First-principles data

Crystal  Space group  Case  Functional  Remark  Result
Si-N bond breaking in silicon nitride (modeled by the cluster Si(NH2)3-NH2) by an aqueous F⁻/NH4⁺ etchant  -  associative route in 1 M pre-associated etchant with 3 extra explicit solvent waters  r²SCAN-D4/SMD//B3LYP-D4  this method missed its lab check; ωB97M-V's Si-N barriers are far below those from measured etch rates  largest free energy barrier at 25 °C measured from the reactants or any preceding minimum 37.0 kJ mol⁻¹; decadic logarithm of the Eyring–Polanyi rate per bond in s⁻¹ at 25 °C with the pre-formed etchant complex at 1 mol dm⁻³ 6.3
amorphous In2O3  -  O atom (bonded to 4 In; 3.55 Å from the defect) at interstitial H (charge -1; as a hydroxyl; nearest metals In at 2.6 Å, In at 2.6 Å, In at 2.8 Å, In at 2.9 Å and In at 3.0 Å)  r²SCAN  such values missed their lab check; a learned potential made the glass; it may ionize in a larger cell; metals trap two of the electrons, and in HSE06 such forms are almost never as stable as charge +1; includes a lasting rearrangement of the glass  nuclear quadrupole coupling constant C_Q of ¹⁷O -3.14 MHz; η (EFG) 0.77
amorphous mixed oxide of indium, gallium and zinc in the atomic proportions 5:1:3  -  Zn atom (bonded to 4 O; to 5 O without the defect; 2.24 Å from the defect) at an O vacancy (charge 0; the missing O was bonded to 2 In and 1 Zn; nearest metals In at 1.4 Å, In at 2.1 Å, Zn at 2.2 Å, In at 3.2 Å and Zn at 3.3 Å)  r²SCAN  not checked against measurements; a learned potential made the glass; with the core hole its sign may differ  ΔE_B(Zn 1s, initial state) with respect to the pristine-film Zn average 0.38 eV; Zn 1s BE shift (initial state only, same atom, defective minus pristine) 0.57 eV
decomposition of surface-bound C2H5 to surface-bound C2H4 and hydrogen adatom on W(110)  -  -  harmonic transition-state theory on rev-vdW-DF2  this method missed its lab check on barriers  200 °C forward rate constant, log10(k/s⁻¹) 11.2; 300 °C forward rate constant, log10(k/s⁻¹) 11.5; 400 °C forward rate constant, log10(k/s⁻¹) 11.7; log10 of the reverse rate coefficient in s⁻¹ per surface site at 300 °C, for unit coverages of the reacting species 5.0
amorphous InGaZnO4  -  O atom (bonded to 2 Ga and 2 Zn at 1.88 to 2.26 Å), defect-free, quenched sample 5  HSE06 on r²SCAN geometries  such values missed their lab check; a learned potential made the glass  nuclear quadrupole coupling constant C_Q of ¹⁷O -3.53 MHz
CuAl2  I4/mcm  Al on Cu's site paired with one Cu vacancy  GGA-PBEsol  the same calculation in r2SCAN missed its lab check on diffusion in compounds  in-plane migration energy E_m (⊥ c) 1.52 eV; E_a for diffusion in the a–b plane, formation energy included, stoichiometric material at 300 °C 2.98 eV; migration barrier along c 0.89 eV; activation energy for diffusion along c (formation + migration), stoichiometric crystal at 300 °C 2.34 eV
the aqueous equilibrium [La(HO2)(H2O)7]²⁺ ⇌ [La(HO2)(OH)(H2O)6]⁺ + H⁺  -  ligand, in any protonation state: peroxide  ωB97M-V/SMD//B3LYP-D4 with no outer waters and a literature proton hydration energy  this method missed its lab check; the method's mean absolute error on like measurements is 4.1 log units  pKa (25 °C) 12.6; Δ_rG⦵(25 °C) 71.7 kJ mol⁻¹
4H-SiC (space group P6₃mc) with 0.781% of the Si atoms replaced by As (3.8×10²⁰ cm⁻³)  -  periodically repeated neutral dopants, k site coordinated by 4 C, r2SCAN lattice constants of the pristine host, site symmetry 3m, no SOC  LAK on r²SCAN geometries  not checked against measurements; another form is close in energy, and other methods may prefer it  v_doped/v_undoped (band velocity at the Fermi surface, supercell folding corrected) 0.94; spectral weight retained by the unfolded band at E_F 80 %; As contribution to the band at the Fermi level 3.7 %; host band weight on the substitution site before doping (at the Fermi surface) 0.5 %
hydroxylated anatase TiO2(001), with 4.7 terminal OH per nm²  -  reaction OH* + EtSH → SEt* + H2O (surface group's replacement), 1.28 nm² cell  rev-vdW-DF2//r²SCAN+rVV10  not checked against measurements  binding energy before reaction (negative if bound) -0.56 eV; reaction energy with both reactants and products at infinite separation 0.33 eV; reaction energy ΔE, separated reactants → adsorbed products (before desorption) 0.06 eV; desorption energy E_des (gaseous product) 0.27 eV
Si3H8 adsorbate on Ni-terminated δ-Ni2Si(100) (lattice axes b < a < c)  -  -  detailed balance with unit sticking on rev-vdW-DF2  this method missed its lab check on binding energies; an adsorbate has partly split  log10(k_d/s⁻¹) for desorption at 200 °C -18.2; log10(k_d/s⁻¹) for desorption at 300 °C -11.7; log10(k_d/s⁻¹) for desorption at 400 °C -7.2
an adlayer of atomic Ta on Si-terminated TaSi2(10-12)  -  1.53 nm² cell  r²SCAN+rVV10//rev-vdW-DF2  not checked against measurements; the surface itself rearranges; lies above a mixture of thinner and denser layers in rev-vdW-DF2  average formation energy per adsorbate with respect to solid Ta, 3.9 adsorbates/nm² 0.54 eV
ordinary C–C bond in the vicinity of the interface of SiO2 with the polar surfaces of 4H-SiC (model 4)  -  1.1 Å into the 4H-SiC from interface 1, the Si face, (0001), of 4H-SiC against SiO2, at a site bonded to 1 C + 3 Si  HISS  one site in one model; the defect moves or rebonds away from this site; the same calculation in HSE06 missed its lab check  effective correlation energy U for defect charge q = +1 -1.86 eV; effective correlation energy U for defect charge q = 0 5.31 eV